Simulation summary

crystal & symmetry & theory & result & experimental value \\
\hline
ZrReTc & Imma, No. 74 & r²SCAN & density 12.08 g/cm³; atomization energy per atom 6.85 eV/atom; density of states at the Fermi energy 1.07 per eV per atom & - \\
NbNi6Al & P4/mmm, No. 123 & r²SCAN & density 8.54 g/cm³; decomposition energy ΔE_d (compound minus competing phases) -8 meV per atom; atomization energy per atom 5.12 eV/atom; density of states at the Fermi energy 0.16 per eV per atom & - \\
LiTaOS & R-3m, No. 166 & r²SCAN & density 7.93 g/cm³; decomposition energy ΔE_d (compound minus competing phases) 146 meV per atom; atomization energy per atom 5.70 eV/atom & - \\
SrTa2NbO6 & Immm & r²SCAN & density 8.47 g/cm³; decomposition energy ΔE_d (compound minus competing phases) 65 meV per atom; atomization energy per atom 7.02 eV/atom; density of states at the Fermi energy 0.05 per eV per atom & - \\
NbNiP2 & Pnma & r²SCAN & density 6.46 g/cm³; atomization energy per atom 5.27 eV/atom; density of states at the Fermi energy 0.31 per eV per atom & density 6.25 g/cm³ (orthorhombic, directly measured density) \\
silicon(IV) sulfide & Fdd2, No. 43 & GGA-PBE & density 1.91 g/cm³; atomization energy per atom 4.21 eV/atom & SiS2 (Ibam): cohesive energy 4.21 eV per atom (heats of formation); SiS2 (orthorhombic, Ibam): density 2.04 g/cm³ \\
Lu3BC3 & Cmcm, No. 63 & r²SCAN & density 9.81 g/cm³; decomposition energy ΔE_d (compound minus competing phases) -43 meV per atom; atomization energy per atom 6.64 eV/atom; density of states at the Fermi energy 0.11 per eV per atom & - \\
Cs2NaTiCl6 & Fm-3m, No. 225 & GGA-PBE & density 3.09 g/cm³; decomposition energy ΔE_d (compound minus competing phases) 4 meV per atom; atomization energy per atom 3.53 eV/atom & - \\
NaCr3O6 & C2/c, No. 15 & GGA-PBE & density 3.83 g/cm³; decomposition energy ΔE_d (compound minus competing phases) 59 meV per atom; atomization energy per atom 5.12 eV/atom & - \\
Li2MnBr6 & R-3 & r²SCAN+rVV10 & density 4.15 g/cm³; decomposition energy ΔE_d (compound minus competing phases) -16 meV per atom; atomization energy per atom 2.93 eV/atom & - \\
NaScZr2Se6 & P-31m & r²SCAN+rVV10 & density 4.53 g/cm³; decomposition energy ΔE_d (compound minus competing phases) 21 meV per atom; atomization energy per atom 5.01 eV/atom & - \\
VMo3O6 & Pc & r²SCAN+U & density 6.24 g/cm³; decomposition energy ΔE_d (compound minus competing phases) 13 meV per atom & - \\
Co2F7 & C2/c, No. 15 & r²SCAN+U & density 3.47 g/cm³; decomposition energy ΔE_d (compound minus competing phases) 14 meV per atom & - \\
Li4TiS4 & I-4 & r²SCAN & density 1.80 g/cm³; atomization energy per atom 4.02 eV/atom & - \\
SrGa2Te4 & Cccm, No. 66 & r²SCAN+rVV10 & density 5.33 g/cm³; decomposition energy ΔE_d (compound minus competing phases) -20 meV per atom; atomization energy per atom 3.45 eV/atom & - \\
Li3Nd2LuSe2S4 & P-3m1, No. 164 & r²SCAN & density 4.80 g/cm³; decomposition energy ΔE_d (compound minus competing phases) 31 meV per atom & - \\
Sr3Co3O8 & P-3 & r²SCAN+U & density 4.98 g/cm³ & - \\
FeBrCl2 & C2/m, No. 12 & r²SCAN+U+rVV10 & density 3.49 g/cm³; decomposition energy ΔE_d (compound minus competing phases) -1 meV per atom & - \\
Si3B18As8Se & P321, No. 150 & r²SCAN+rVV10 & density 3.82 g/cm³; decomposition energy ΔE_d (compound minus competing phases) 67 meV per atom; atomization energy per atom 5.30 eV/atom & - \\
manganese(IV) oxide & P-3m1, No. 164 & GGA-PBE & density 5.11 g/cm³; decomposition energy ΔE_d (compound minus competing phases) 68 meV per atom; atomization energy per atom 4.99 eV/atom & MnO2 (phase not stated): cohesive energy 4.5 eV per atom; MnO2 (pyrolusite, P42/mnm): density 5.06 g/cm³ (single crystal) \\
K3Zn2Fe2S6 & C2/m, No. 12 & r²SCAN & density 2.98 g/cm³; decomposition energy ΔE_d (compound minus competing phases) 53 meV per atom; atomization energy per atom 3.54 eV/atom & - \\
CsLiCdSe2 & I-4m2 & r²SCAN & density 4.73 g/cm³; decomposition energy ΔE_d (compound minus competing phases) -39 meV per atom; atomization energy per atom 2.93 eV/atom & - \\
Rb2CuTaS4 & Fddd, No. 70 & r²SCAN & density 3.97 g/cm³; decomposition energy ΔE_d (compound minus competing phases) 6 meV per atom; atomization energy per atom 4.42 eV/atom & - \\
rubidium hexafluorophosphate & Fm-3m, No. 225 & r²SCAN & density 2.22 g/cm³; decomposition energy ΔE_d (compound minus competing phases) 40 meV per atom; atomization energy per atom 4.17 eV/atom & - \\
NpRh2Si2 & I4/mmm, No. 139 & r²SCAN & density 9.97 g/cm³; decomposition energy ΔE_d (compound minus competing phases) -105 meV per atom; atomization energy per atom 5.96 eV/atom; density of states at the Fermi energy 0.59 per eV per atom & - \\
IrTe2Br & Cmcm, No. 63 & optB86b-vdW & density 7.89 g/cm³; decomposition energy ΔE_d (compound minus competing phases) 80 meV per atom & - \\
Co3Be3BP2 & P-62m, No. 189 & r²SCAN & density 5.59 g/cm³; decomposition energy ΔE_d (compound minus competing phases) 222 meV per atom; atomization energy per atom 4.44 eV/atom; density of states at the Fermi energy 0.23 per eV per atom & - \\
Na8Zn2Tl3In3 & R3m, No. 160 & r²SCAN & density 5.51 g/cm³; atomization energy per atom 1.71 eV/atom; density of states at the Fermi energy 0.22 per eV per atom & - \\
Hf2Ni3Si & P6_3/mmc, No. 194 & r²SCAN & density 11.36 g/cm³; decomposition energy ΔE_d (compound minus competing phases) 50 meV per atom; atomization energy per atom 5.88 eV/atom; density of states at the Fermi energy 0.72 per eV per atom & - \\
Ag3SbS3 & R3 & r²SCAN & density 4.63 g/cm³; decomposition energy ΔE_d (compound minus competing phases) 53 meV per atom; atomization energy per atom 3.02 eV/atom & Ag3SbS3 (trigonal, R3c): density 5.76 g/cm³ \\
MnTiBr4 & P-3m1, No. 164 & r²SCAN+U+rVV10 & density 4.33 g/cm³; decomposition energy ΔE_d (compound minus competing phases) 0 meV per atom & - \\
Lu2CoTcO6 & P21/m & r²SCAN & density 8.95 g/cm³; decomposition energy ΔE_d (compound minus competing phases) 41 meV per atom; atomization energy per atom 6.32 eV/atom & - \\